Computed values

Ba2LaAg2 (P21/m) by r²SCAN => atomic volume 37 A^3/atom
triclinic K2Gd3YCl8 (P-1, triclinic) by r²SCAN => atomic volume 27 A^3/atom